Computed values

formula & symmetry & case & theory & remark & result \\
\hline
loss of one Br atom from adsorbed SiH₂Br to the surface, forming SiH₂* and Br*, on Si-terminated TaSi₂(101̄2) & - & - & rev-vdW-DF2 & - & Si-Br bond length in the transition state (breaking bond) 2.64 Å; imaginary frequency of the transition state (magnitude, rigid slab) 15 cm-1; net adsorbate charge at the transition state from Bader analysis -0.61 e; ZPE correction to the forward barrier 0.02 eV \\
gas-phase reaction InMe2(SMe) → InMe2 + SMe & - & - & a collision-limit estimate on r²SCAN-D4//PBE0-D3(BJ) & not checked against measurements & log10 of the upper-bound first-order rate constant (s⁻¹) in the high-pressure limit at 200 °C -13.9; log10 of the upper-bound first-order rate constant (s⁻¹) in the high-pressure limit at 300 °C -8.3; log10 of the upper-bound first-order rate constant (s⁻¹) in the high-pressure limit at 400 °C -4.3 \\
zinc-blende GaAs & - & defect pair of an As monovacancy and the H interstitial, charge -1, spin 1/2, about C1 symmetry, nucleus: H with 1 Ga at 1.58 Å, part of the defect, 2.56 Å from the atom with the most spin & r²SCAN on HSE06 geometries & this charge is never the stable one & isotropic ¹H HFCC a_iso 1.33 MHz; T(¹H) (A∥ = A_iso + 2T) 5.31 MHz; local spin population from Voronoi analysis 0.064 electrons \\
Ir(CH₂CHCH₂)(CH₂CCH₂) on the (111) surface of iridium & - & - & r²SCAN+rVV10//rev-vdW-DF2 & the same calculation in rev-vdW-DF2 missed its lab check & ΔEf (vs. Ir(s), CH₄(g), H₂(g)) 5.18 eV \\
interstitial H in amorphous In-Ga-Zn-O with an In:Ga:Zn atomic ratio of 4:1:1 & - & 174-atom cell, configuration 7 & HISS + transition-state theory with r²SCAN prefactors & a learned potential made the glass; the activation energy is too high, to judge by measurements; corrected for the glass's own relaxation & log10 D (cm²/s) at 100 °C, q = +1 -16.5; log10 D (cm²/s) at 200 °C, q = +1 -13.3; log10 D (cm²/s) at 300 °C, q = +1 -11.1; log10 D (cm²/s) at 400 °C, q = +1 -9.6 \\
LiF(100) facet & - & reaction Li(HCOO)* → Li vacancy + Li(HCOO)(g) at a top Li atom (originally bonded to 5 F), in-plane supercell area: 1.18 nm2 & ωB97M-V//r²SCAN+rVV10 & not checked against measurements & E_des(etch product) 3.07 eV \\
a-SiO₂ surface with OH coverage of 4.1 nm⁻² & - & etch step (*O)2SiF2 + HCOOH(g) → (*O)SiF2(OCHO) + *OH (HCOOH breaking the Si-O back bond; once the site has reacted with 1 HF), Si site with initial bond lengths Si-F 1.57, 1.58 Å and Si-O 1.60, 1.61 Å, breaking the 1.61 Å bond, 1.45 nm² cell & r²SCAN+rVV10 & one patch of a glass that a learned potential made; one site of one small amorphous model; the surface is metastable, as it has a lower form & equilibrium length of the product's new Si-O bond 1.64 Å; equilibrium length of the product's new O-H bond 0.98 Å \\
Co & P6₃/mmc & free-standing [0001] nanowire (d = 0.45 nm), 6-atom repeat unit & DFT (PBEsol) & - & broken-bond fraction of the ideal bulk-truncated structure (bulk bonds ≤ 2.92 Å) 50 %; proportion of under-coordinated atoms in the unrelaxed, as-cut geometry 100 % \\
Au₂BaSb₂ & P2₁/m & r²SCAN meta-GGA geometry, axes labelled c, a, b from longest to shortest & r²SCAN with spin–orbit coupling + Boltzmann transport with a constant mean free path & the same calculation in r2SCAN missed its lab check; without dispersion, so weakly bound layers or chains may lie too far apart; so anisotropic that a polycrystal's value can lie far from the mean & ordinary Hall coefficient R0 in the weak-field limit at 295 K, averaged over directions (negative for electron-like carriers) 0.823 ×10⁻¹⁰ m³/C \\
glassy In₂O₃ & - & O vacancy holding one H (charge 0; as H on metal; the missing O was bonded to 3 In; nearest metals In at 2.1 Å, In at 2.5 Å, In at 2.5 Å, In at 3.3 Å and In at 3.6 Å) & LAK on r²SCAN geometries & not checked against measurements; a learned potential made the glass; it may ionize in a larger cell; this form is never the stable one in HSE06 & rms EPR linewidth ΔB_rms (whole pattern, In, Ga and H hyperfine structure) 554.9 mT; overall ESR hyperfine broadening from In, Ga and H nuclei (standard deviation σ, single dominant nucleus excluded) 44.4 mT; unpaired-spin participation ratio relative to the cell size (about 180 atoms) 0.031 \\
dimerized Si₀.₅Ge₀.₅(100) (2×1) with one H at each end of every dimer, after O adsorption at an areal density of 19.6 atoms per nm² & - & removal of one surface atom as GeO(g), in-plane supercell area: 1.23 nm2 & rev-vdW-DF2//r²SCAN+rVV10 & not checked against measurements; a rebuilt layer, which a real surface needn't reach; an upper bound; one random arrangement of the alloy & minimum removal energy over the sites sampled, any ligands coming from the surface 2.02 eV \\
oxygen vacancy in amorphous In–Ga–Zn–O (In:Ga:Zn = 1:3:2) & - & 168-atom cell, configuration 5 & HSE06 hybrid DFT & a learned potential made the glass; not checked against measurements & long-range Em from the lowest-energy site in the +2 charge state 1.61 eV \\